tetragonal Y<sub>2</sub>CuZn (P4/mmm) / hybrid DFT (HSE06) / lowest optical phonon frequency at Γ (imaginary shown as negative): 90.73 cm⁻¹
orthorhombic HfWTi<sub>2</sub>Si<sub>4</sub> (Pmm2) / DFT (r2SCAN) / density of states within about 0.2 eV of the Fermi energy: 0.498 states/eV per atom